Computed values

Formula, Symmetry, Functional, Shear modulus [GPa], Young's modulus [GPa]
YCI, "C2/m, #12", r2SCAN+D4, 15, 37
Nb-Pd compound Nb3Pd, "Pm-3n, #223", r2SCAN, 77, 204
Ta-Mn-Co compound TaMnCo4, "F-43m, #216", r2SCAN, 82, 217
Ru-Rh compound RuRh4, "I4/m, #87", r2SCAN, 177, 443
RbCO2N5, "Cc, #9", r2SCAN, 8, 20
V12Al3C8 (vanadium aluminum carbide), "P6_3/mcm, #193", PBEsol, 161, 387
β-gallium(II) sulfide, "P6_3/mmc, #194", r2SCAN, 16, 39
HfZr4N6 (hafnium zirconium nitride), "C2/m, #12", PBEsol, 152, 372